Computed values

regular Si atom (as a self-trapping site) near the interface of HfO2/SiO2 on Si(110), 1.6 Å into a-SiO$_{2}$ from interface 3, where SiO$_{2}$ meets HfO$_{2}$ (second interface), site with 4 bonds to O; r2SCAN (remark: one site in one model; shallow levels aren't counted); stable charge across the gap of Si: 0.00 e
vitreous GeSe$_{2}$, reaction Ge-Se + H2O → Ge-OH + H-Se of one molecule with one Ge-Se bond, at one 2.4 Å bond picked for a low product, with the attacked Ge bonded to 4 Se, and the leaving Se to 1 Se and 1 Ge at an angle of 108° to the bond, at the transition state; r2SCAN+rVV10 (remark: a learned potential made the glass; a higher saddle may lie on the way); imaginary wavenumber with the rest of the glass held still: 84 cm-1; distance from the attacked Ge to the leaving Se: 3.25 Å; distance from the attacked Ge to the molecule's O: 2.02 Å; distance from the molecule's O to the transferred H: 1.02 Å; distance from the leaving Se to the transferred H: 2.10 Å
oxygen diffusion along the (20$\bar{2}$1)[1$\bar{2}$10] symmetric tilt grain boundary in hexagonal close-packed ruthenium; PBEsol (remark: the same calculation in r2SCAN missed its lab check); activation energy including any defect formation (along [1-210]): 1.00 eV; activation energy including any defect formation (along [10-1-4]): 2.27 eV; activation energy in the easiest direction minus the bulk's: -0.04 eV; activation energy in the easiest direction minus the bulk's, plus the segregation energy: -1.34 eV
(0001) surface of β-Si$_{3}$N$_{4}$ bearing 6.0 NH$_{2}$ and 6.0 NH per square nanometer, band of the Si-N stretch of NH2 bonded to Si (mixed with the motion of the slab's own bonds; 3 modes per cell) at the reacting site after the step N-H* + SiMe3(NMe2) → N-SiMe2(NMe2)* + CH4, 1.5 nm² surface cell; rev-vdW-DF2 (remark: not checked against measurements; the product may have lower forms); infrared intensity (per cell, field normal to the surface): 30 km/mol
the reaction cyclo[CCCH2CH2CCH(O)CH2CH2]* → cyclo[CCCH2CH2CH(O)CCH2CH]* + H* on Ir(100); optB88-vdW//rev-vdW-DF2 (remark: not checked against measurements); reaction energy (each species adsorbed separately): -0.18 eV
bixbyite-structured Y$_{2}$O$_{3}$ (111) surface without adsorbates, etch step *OH + *OH → *O + H2O(g) (H2O forming from OH and a neighbouring OH; once the site has reacted with 2 HCl), cell area 1.94 nm²; r2SCAN+rVV10 (remark: not checked against measurements; the initial surface may have a lower form; the saddle may be that of another motion); activation barrier: 2.21 eV; reverse barrier (from the adsorbed products): 0.08 eV
SiH$_{2}$Cl$_{2}$ on As-dimer-terminated GaAs(100)-(2×2) with an H coverage of one per dimer, non-dissociative adsorption, θ = 0.78 nm⁻²; r2SCAN+rVV10; net Bader charge on the adsorbate: -0.03 e; vacuum level shift on adsorption: -0.33 eV
α-cristobalite SiO2(101) with 4.9 single silanols per nm², gain peak (mostly the O-H stretch of weakly hydrogen-bonded OH bonded to Si; the higher in wavenumber of 2 such) in the infrared difference spectrum (after less before, reacting groups only, field normal to the surface, 20 cm-1 line width) of the step Ta-O-H* + HfCl4 → Ta-O-HfCl3* + HCl (earlier: TaCl5 binds at O-H and loses Cl as HCl, then H2O replaces the grafted group's Cl with OH, releasing HCl (four times)), 1.6 nm² cell; r2SCAN+rVV10 (remark: such values missed their lab check in r2SCAN+rVV10; the product may have lower forms); harmonic wavenumber: 3735 cm-1
RhCl(ads) on (Al,Rh)-terminated RhAl(110) with Cl preadsorbed at 4.0 nm⁻², supercell area of 1.01 nm²; rev-vdW-DF2; net Bader charge on the adsorbate: -1.16 e; work function change on adsorption: 0.31 eV; highest harmonic wavenumber of the adsorbate: 271 cm-1
otherwise uncovered (110) surface of InP, reaction AsH2* → AsH* + H* (decomposition of an adsorbed fragment; the group's H moves to a surface P atom that is three or more bonds from its site) at two bonded surface atoms (In-AsH2 and P-H), 1.47 nm² supercell; r2SCAN+rVV10; length of the new H-P bond in the product: 1.42 Å
C_i point defect near the interface of a-Al$_{2}$O$_{3}$ on a-InGaZn$_{4}$O$_{7}$, 5.7 Å into the amorphous InGaZn4O7 from interface 2, bonded to 3 O at charge +4, bonded to 1 In + 2 O at charge +2, Fermi level at the VBM of amorphous InGaZn4O7, against graphite; HSE06 (remark: one site in one model; includes a wider rearrangement of the stack; not converged with the cell's size; an unsure charge correction; its depth differs with its charge; not checked against measurements); formation energy (charge +4): -7.59 eV
niobium subnitride (space group P$\bar{3}$1m), vacancy-assisted Pt migration, substitutional on the Nb site, paired with V_Nb; RPBE on r2SCAN geometries (remark: not checked against measurements; activation energies built on it missed their lab check); migration barrier (within the (001) plane): 2.95 eV; upper bound on the migration barrier (in all three dimensions): 2.96 eV; top of the highest hop in which the guest moves (above the lowest guest-vacancy pair): 0.78 eV
germanium, Bi on a lattice site neighboring Al on a lattice site, at the measured lattice, charge 0, atom: Bi with 1 Al at 2.68 Å and 3 Ge at 2.68 Å, part of the defect; r2SCAN ΔSCF (remark: such values missed their lab check, which had only other elements; one k-point can split like atoms by about 0.3 eV; the frozen core may make Bi's shifts too large); core-level Bi 4f binding-energy shift (relative to Bi on Ge's site at charge +1): -0.44 eV; initial-state part of the Bi 4f shift (relative to Bi on Ge's site at charge +1): -0.46 eV; final-state (screening) part of the Bi 4f shift (relative to Bi on Ge's site at charge +1): 0.02 eV
NbSi2 (space group P6222), Cu migration by the vacancy mechanism, on Si's site, paired with a vacancy of Si; r2SCAN (remark: this method missed its lab check); activation energy of diffusion at a fixed vacancy concentration: 0.85 eV
the gas-phase protolysis TiCl4 + CH3SH → Ti(CH3S)Cl3 + HCl; ωB97X-D3(BJ); activation entropy at 298 K and 1 bar (from separated reactants, singlet path): -147.8 J/(mol K); zero-point contribution to the activation enthalpy (from separated reactants, singlet path): -5.7 kJ/mol
polar Pca2_1 ZrO$_{2}$(001) slab between the Ti faces of two TiN(111) electrodes shorted together, 8 cation planes thick, rock-salt TiN strained to fit the film, abrupt single-domain model, polarization counted from cubic fluorite, with 1/2 N added for each outermost cation at its top interface; r2SCAN+rVV10 (remark: not checked against measurements); energy difference between the polarities (polarized up minus down): -0.21 J/m²; voltage on the top electrode that makes both polarities equally stable (to first order): 0.23 V
amorphous phase of In-Ga-Zn-O with 1:2:1 cation stoichiometry, metal with a share of the trapped electrons at an O vacancy (charge 0); r2SCAN ΔSCF (remark: not checked against measurements; a learned potential made the glass; some sites include a lasting rearrangement of the glass); core-level In 3d binding-energy shift (relative to its element's mean in the defect-free film, mean over 17 sites where that is In): -0.34 eV; core-level In 3d binding-energy shift (relative to its element's mean in the defect-free film, lowest of 17 sites where that is In): -0.93 eV; core-level In 3d binding-energy shift (relative to its element's mean in the defect-free film, highest of 17 sites where that is In): 0.23 eV; scatter (1σ) of the core-level In 3d binding-energy shift (over 17 sites where that is In): 0.34 eV; core-level In 3d binding-energy shift (relative to its element's mean in the defect-free film, mean over the 3 sites where it's bonded to 3 O): -0.23 eV; core-level In 3d binding-energy shift (relative to its element's mean in the defect-free film, mean over the 10 sites where it's bonded to 4 O): -0.30 eV
bare GaN (10$\bar{1}$0) substrate, C atom (bonded to H, 2 C and Ru; C-C 1.42 to 1.43 Å, C-Ru 2.13 Å; one of 7 alike) of intact adsorbed RuCp2, coverage 1.01 × 10¹⁴ cm⁻²; r2SCAN ΔSCF on r2SCAN+rVV10 geometries (remark: its lab check passed, but had no case like this; partly dissociated, with a bond stretched by over 18%); core-level C 1s binding energy (from the vacuum level of the adsorbate-free surface, calibrated to one measured line): 289.77 eV
Si(100)-(2×1):H with one H per dimer atom, etch step (*Si)2(*SiH)SiH + Br(g) → (*Si)2(*SiH)Si• + HBr(g) (Br• taking H), cell area 1.18 nm²; HSE06-D3(BJ)//r2SCAN+rVV10 (remark: not checked against measurements; the product is barely a minimum); desorption energy of the gaseous product: 0.34 eV
amorphous InGaO_x (In/Ga = 1/1), O atom (neighbours In at 2.22 Å (which has 5 O), In at 2.24 Å (5 O), Ga at 2.24 Å (5 O), In at 2.30 Å (5 O); 2.42 Å from the defect) at an O vacancy (charge +2; the missing O was bonded to 2 In and 1 Ga; nearest metals In at 1.9 Å, In at 2.3 Å, Ga at 2.6 Å, Ga at 3.1 Å and In at 3.2 Å); LAK with a full core hole on r2SCAN geometries (remark: such values missed their lab check; a learned potential made the glass); shift of the onset of the O K-edge absorption (relative to the same atom without the defect): -0.10 eV; shift of the centroid of the O K-edge absorption (relative to the same atom without the defect): -0.19 eV
vitreous Ga$_{2}$O$_{3}$, reaction Ga-O + HCl → Ga-Cl + H-O of one molecule with one Ga-O bond, for one 2.01 Å Ga–O linkage taken as typical, its attacked Ga starting with 6 bonds to O and its outgoing O with 3 to Ga at 107° and 131° to the linkage, once the molecule has reacted; r2SCAN+rVV10 (remark: a learned potential made the glass; other bonds change too; the molecule falls apart with no barrier); distance from the attacked Ga to the leaving O: 3.51 Å; distance from the attacked Ga to the molecule's Cl: 2.29 Å; distance from the molecule's Cl to the transferred H: 2.45 Å; distance from the leaving O to the transferred H: 0.97 Å
InGaZnO4 (space group P2/m), Hf on In's site next to interstitial O, with its cations ordered, on the In site with 6 O neighbours at a mean 2.19 Å, net spin 1 μB at charge +2 and 0 μB at charge +1; r2SCAN (remark: one charge would lose its carrier to a band); mass-weighted displacement ΔQ between the charge states (+2/+1): 2.95 amu^½ Å; largest displacement of an atom between the charge states (+2/+1): 0.16 Å
W on Hf's site near the interface of monoclinic HfO2(001) on amorphous SiO2, d = 1.1 Å from interface 2 into the monoclinic HfO$_{2}$ layer, site with 7 O nearest neighbours; HSE06 (remark: one site in one model); net spin moment (charge state 0): 2 μB; length of the W atom's shortest bond, to O (charge state 0): 1.920 Å; intrinsic atomic orbital (IAO) charge of the W atom (charge state 0): 1.63 e; largest Hirshfeld spin of one atom, on W (charge state 0): 1.49 μB
Al$_{2}$SiO$_{5}$/GaN(0001), Ga dangling bond (backed by three N) (charge 0; spin moment 1 μB; 0.8 Å into the GaN from the interface at the Ga face (0001) of GaN; nearest its centre are Ga at 0.0 Å, N at 2.0 Å and N at 2.0 Å) in a stack; PBEsol on HSE06 geometries (remark: atoms' shifts narrowly missed their lab check; one small model of the interface); initial-state Ga 2p binding-energy shift caused by the defect (one atom 0.0 Å from the defect's centre): 0.18 eV; initial-state N 1s binding-energy shift caused by the defect (one atom 2.0 Å from the defect's centre, the 3rd highest in value of 3 sorts there): -0.09 eV; initial-state N 1s binding-energy shift caused by the defect (one atom 2.0 Å from the defect's centre, the 2nd highest in value of 3 sorts there): 0.08 eV; initial-state N 1s binding-energy shift caused by the defect (one atom 2.0 Å from the defect's centre, the highest in value of 3 sorts there): 0.18 eV; initial-state O 1s binding-energy shift caused by the defect (one atom 3.1 Å from the defect's centre): 0.28 eV; initial-state Ga 2p binding-energy shift caused by the defect (mean over 3 atoms 3.2 Å from the defect's centre, the lower in value of 2 sorts there): -0.01 eV
the gas-phase abstraction Ga(C2H5)3 + Br → Ga(C2H4)(C2H5)2 + HBr; ωB97X-D3(BJ); activation entropy at 298 K and 1 bar (from separated reactants, doublet path): -122.7 J/(mol K); zero-point contribution to the activation enthalpy (from separated reactants, doublet path): -12.9 kJ/mol
tetragonal barium titanium oxide, Li atom occupying a Ti lattice site; HSE06 (remark: the perfect host is probably unstable at 0 K; this charge state isn't settled); distance from the Li atom to its nearest neighbour, O (charge +1): 1.87 Å; displacement of the Li atom from the lattice site (charge +1): 0.61 Å; distance from the Li atom to its nearest neighbour, O (charge 0): 1.87 Å; displacement of the Li atom from the lattice site (charge 0): 0.58 Å; distance from the Li atom to its nearest neighbour, O (charge -3): 2.13 Å; displacement of the Li atom from the lattice site (charge -3): 0.01 Å
wurtzite AlN (space group P63mc), Ta on Al's site, charge +2; r2SCAN + T-matrix (remark: not checked against measurements; the defect's scattering is probably a little low; a charged defect's resonance can depend on the cell's size); lowest resonant phonon-scattering frequency (sharp or broad, from the scattering phase shifts): 3.4 THz
the reaction Si2Cl6* → 2 SiCl3* on Si-terminated TaSi2(10-12) precovered with 7.9 Cl per nm², 1.53 nm² cell; harmonic transition-state theory on RPBE//rev-vdW-DF2 (remark: the barrier may be too high, as the path starts above the reactants' lowest state; the surface itself rearranges; counts from the reactant's rearranged layer; the top may be too high, as its layer is in a higher form than the reactant's; may include a further rebuilding of the surface; DFT didn't follow the whole path; may be too fast, as any rise to the separated fragments isn't counted); log10 of the reaction probability per collision from the gas (300 °C, if the layer doesn't block it): -48.2
TiSi₂(131) surface step SiHCH₃(ad) → SiCH₃(ad) + H(ad) (Strukturbericht C54, Si/Ti-terminated, cell edges a < b < c); r2SCAN+rVV10//rev-vdW-DF2 (remark: the same calculation in rev-vdW-DF2 missed its lab check); activation barrier from the adsorbed reactant: 0.37 eV
fluorinated monoclinic ZrO2(-111), with 18.0 F per nm², reaction Zr(acac)3* + F* → Zr vacancy + ZrF(acac)3(g) at a top Zr atom (originally bonded to 6 F; already out on the surface, 6.4 Å from its lattice site), in a rebuilt form of the surface, 1.33 nm² cell; ωB97M-V//r2SCAN+rVV10 (remark: not checked against measurements; crowded by its periodic images; the surface has many rebuilt forms, and lower ones may exist; the surface is metastable, as it has a lower form); desorption energy of the etch product: 4.17 eV
gaseous RuBr2(CO)2, name: dibromodicarbonylruthenium; G0W0@ωB97X-D3(BJ)//ωB97X-D3(BJ) (remark: not checked against measurements); binding energy of occupied level 1 (counted from the highest, with levels of like energy grouped): 9.3 eV; binding energy of occupied level 2 (counted from the highest, with levels of like energy grouped): 10.8 eV; binding energy of occupied level 3 (counted from the highest, with levels of like energy grouped): 10.9 eV; binding energy of occupied level 4 (counted from the highest, with levels of like energy grouped): 11.9 eV; binding energy of occupied level 5 (counted from the highest, with levels of like energy grouped): 12.2 eV; binding energy of occupied level 6 (counted from the highest, with levels of like energy grouped): 12.4 eV
single Cu_N substitution in the top atomic plane of the N-terminated (10$\bar{1}$1) surface of ε-TaN, Cu moves off-site on relaxation; RPBE on rescaled rev-vdW-DF2 geometries (remark: the same calculation in rev-vdW-DF2 missed its lab check on pure metals; metastable, as the impurity lies lower away from the site); substitution energy (Cu taken from solid Cu, N returned to gaseous NH3 minus 3/2 H2): 1.96 eV; segregation energy (from the like site 4.8 Å deep, negative if this site is favored): -4.07 eV